CCCHCHCCHO adsorbed on Mo(111) | RPBE//rev-vdW-DF2 (remark: the same calculation in rev-vdW-DF2 missed its lab check) | reaction energy to form it from the gases CH₄, H₂O and H₂: 6.92 eV
further O atom added to Ru(0001) with an existing O coverage of 7.5 atoms nm⁻², 1.59 nm² cell | r²SCAN+rVV10//rev-vdW-DF2 (remark: the same calculation in rev-vdW-DF2 missed its lab check on clean surfaces) | formation energy relative to H₂O(g) and H₂(g): 0.13 eV
one F atom replacing one O atom in amorphous In-Ga-Zn oxide (In:Ga:Zn atomic ratio 3:1:2), at an O site originally bonded to Zn at 1.94 Å, Ga at 1.95 Å, Zn at 2.06 Å, In at 2.24 Å, Fermi level at the conduction band minimum, against ½F2 and ½O2 | HSE (remark: a learned potential made the glass; not checked against measurements; one site in one model; may include the glass's own relaxation; in a larger cell the conduction band may take its electrons; includes a lasting rearrangement of the glass) | defect formation energy E^f[X^q] for q = -1: 2.28 eV
Ir(CH3C(O)CC(CH3)O)(C2H4)2 adsorbed on Ir(211) | RPBE//rev-vdW-DF2 (remark: the same calculation in rev-vdW-DF2 missed its lab check) | formation energy (reference phases: Ir(s), CH₄(g), H₂O(g), H₂(g)): 10.44 eV